Calculations on a Zn atom (bonded to 4 O and 1 H; to 5 O without the defect; 1.70 Å from the defect) at an O vacancy holding two H (charge +2; as one H on metal and a hydroxyl; the missing O was bonded to 2 In and 2 Zn; nearest metals Zn at 1.7 Å, Zn at 1.9 Å, In at 2.9 Å, In at 3.4 Å and Ga at 3.5 Å) in a-InGaZnO<sub>4</sub> obtained at a quenching rate of 270 K ps⁻¹ with r2SCAN (remark: not checked against measurements; a learned potential made the glass; includes a lasting rearrangement of the glass; without the cell's charged background, about 0.2 eV higher per unit of positive charge; with the core hole its sign may differ) yield an initial-state Zn 1s core-level binding energy shift relative to the Zn average in the defect-free film of 0.89 eV and an initial-state ΔBE(Zn 1s) vs. the same atom without the defect of 0.84 eV.